HoTe(100)/TbZn(111) by r²SCAN+rVV10 => work of separation 1.34 J/m², shortest distance across 2.72 Å, contact potential -0.42 eV
CoPt(001)/PbSe(100) by r²SCAN+rVV10 (remark: this method failed a lab check: work of separation) => work of separation 1.82 J/m²
F-43m GaP(110) on C2/c NdNbO4(010) by r²SCAN+rVV10 => work of separation 0.61 J/m², shortest distance across 2.04 Å, interface dipole 0.98 eV
ZrH$_2$(101)/YN(100) by r²SCAN+rVV10 (remark: this method failed a lab check: work of separation) => work of separation 1.08 J/m²